Simulation summary

| compound | case | method | remark | core-level N 1s binding energy (from the vacuum level of the adsorbate-free surface, calibrated to one measured line) [eV] | core-level N 1s binding-energy shift (relative to the substrate's own line) [eV] |
|---|---|---|---|---|---|
| bare β-Si3N4(10-10) | surface N atom (bonded to 3 Si; 2.0 Å below the adsorbate-free surface's top heavy atom) beside reacted aniline (split into C6H6N (on Si) and H (on N)), coverage 0.76 per nm² | HSE06 ΔSCF on r²SCAN+rVV10 geometries | its lab check passed, but had no case like this; other products may be lower | 402.91 | -0.68 |